Within transition-state theory on RPBE with r²SCAN+rVV10's prefactor, an Al self-adatom on Al(111) with 25 at.% Ag in the outermost layer (remark: not checked against measurements; the added element's arrangement is assumed; the prefactor is assumed, and may be tenfold off) is found to have a kex per path, adatom ↔ surface atom (T = 25 °C) of 2.4e+07 s⁻¹, a kex per path, adatom ↔ surface atom (T = 100 °C) of 2.7e+08 s⁻¹, a kex per path, adatom ↔ surface atom (T = 250 °C) of 4.4e+09 s⁻¹ and a kex per path, adatom ↔ surface atom (T = 400 °C) of 2.1e+10 s⁻¹.

Within DD-PBE0 on HSE06 geometries, a defect pair of Mg replacing Hf and S replacing O in baddeleyite-type HfO2 (charge -1, spin 1/2, on the O site with 3 Hf at a mean 2.08 Å, about C1 symmetry, nucleus: Hf with 7 O at 2.05 to 2.27 Å and 1 S at 2.88 Å, 2.88 Å from the atom with the most spin) (remark: this charge is never the stable one) is found to have an atomic spin population (Voronoi partitioning) of -0.008 electrons.

An O atom (bonded to 2 In and 2 Zn; 3.68 Å from the defect) at an O vacancy with one H 3.6 Å away (charge -1; as H on metal; the missing O was bonded to 2 In, 1 Ga and 1 Zn; the metals nearest to the vacant site are Zn at 1.8 Å, In at 1.8 Å, Zn at 2.5 Å, In at 2.7 Å and In at 3.5 Å) in a-In–Ga–Zn–O with cation ratio In:Ga:Zn = 4:1:1 was studied in r2SCAN meta-GGA (remark: not checked against measurements; a learned potential made the glass; it may ionize in a larger cell; metals trap two of the electrons, and in HSE06 such forms are almost never as stable as charge +1; without the cell's charged background, about 0.2 eV higher per unit of positive charge; with the core hole its sign may differ), where its initial-state O 1s binding energy relative to the average for oxygen in the defect-free film equals 0.07 eV and its ΔEB(O 1s, initial state) with respect to the same site in the defect-free cell equals 0.03 eV.

Within r²SCAN ΔSCF on HSE06 geometries, an O atom (bonded to 1 B at 1.36 Å and 1 Si at 1.63 Å with an angle of 141°; bonded to the added B; 1.7 Å into the amorphous SiO2 from the interface) at a Si dangling bond (backed by two O and one Si) with B in place of the Si (charge 0; 1.0 Å into the amorphous SiO2 from the interface) in a stack of SiO2 on Si(110) (remark: atoms' shifts narrowly missed their lab check; one small model of the interface) is found to have a defect-induced shift in the O 1s binding energy of the same atom of 0.33 eV.

the reaction 1/2 [CoCl2]2(g) + 5/3 SiH3N(CH3)2(g) → CoSi(s) + 2/3 SiCl3N(CH3)2(g) + CH3NCH2(g) + 3 H2(g) was studied in optB88-vdW//rev-vdW-DF2 (remark: this method missed its lab check, putting depositions too far uphill), where its reaction energy (electronic) equals -2.08 eV, its Gibbs free energy change at 200 °C for gaseous reactants and products each at 1 bar equals -3.45 eV, its Gibbs free energy change at 300 °C for gaseous reactants and products each at 1 bar equals -3.68 eV and its Gibbs free energy change at 400 °C for gaseous reactants and products each at 1 bar equals -3.92 eV.

Within RPBE//rev-vdW-DF2, HCHO adsorbed on Ru(0001) precovered with 1.3 dmpd per nm² (1.59 nm² cell, dmpd: 2,4-dimethylpentadienyl) (remark: the same calculation in rev-vdW-DF2 missed its lab check on clean surfaces) is found to have an adsorbate binding energy (negative = attractive) of -0.61 eV.

The band of the antisymmetric N-C stretch of CH3 bonded to N (mixed with the rock of CH3 bonded to N; one mode per cell) at the reacting site before the step NMe2* → MeN=CH2* + H* (earlier: NMe2 is adsorbed alone) on bare Mo(110) (1.1 nm² cell) was studied in r²SCAN+rVV10 (remark: not checked against measurements), where its per-cell infrared absorption intensity for light polarized normal to the surface equals 0.0 km/mol.

Within HSE06 hybrid DFT, Zn replacing La in hexagonal La2O3 (space group P-3m1) (charge +2, spin 3/2, about C3v symmetry, nucleus: O with 5 La at 2.69 to 2.77 Å and 3 O at 2.95 to 3.08 Å, with the most spin, mean of 3 alike) (remark: a lower, rearranged state exists; the ground state is unsure) is found to have a smallest-magnitude principal value of the ¹⁷O hyperfine tensor of 28.5 MHz, a ¹⁷O HFC principal value Aii (second largest in magnitude) of 28.7 MHz, an oxygen-17 hyperfine interaction tensor eigenvalue farthest from zero of -96.9 MHz and a core contribution to the ¹⁷O Fermi contact term of 36.0 MHz.